First-principles data

CAM-B3LYP gives Y<sub>2</sub>H<sub>2</sub>BrI<sub>3</sub> (space group #164) (P-3m1 order with 20% unlike pairs) a calculated band gap of 6.81 eV.
HSE06+D3(BJ) predicts that Ti<sub>4</sub>Se<sub>5</sub>S<sub>3</sub> (space group #6) has a volume of 19.7 Å³ per atom.